RPA@r2SCAN gives LiSc2BiO6 (R3, no. 146) (R3 configuration, 25% heteroatomic pairs) a relative energy vs. the R3 ordering with 100% heteroatomic pairs of -11.80 meV/atom.